First-principles data

1. interstitial Cl in amorphous InGaZnO4 of low density (5.24 g/cm³), mean over sites: r2SCAN + transition-state theory (remark: a learned potential made the glass; not checked against measurements; a lower hop is often missed; one hop doesn't show how mobile it is; leaves out hops that are too fast for the theory, which lowers the mean) decimal logarithm of the per-second rate for Cl hopping to another site over the lowest barrier, charge -1, at 100 °C 3.1, decimal logarithm of the per-second rate for Cl hopping to another site over the lowest barrier, charge -1, at 250 °C 5.8, decimal logarithm of the per-second rate for Cl hopping to another site over the lowest barrier, charge -1, at 400 °C 7.3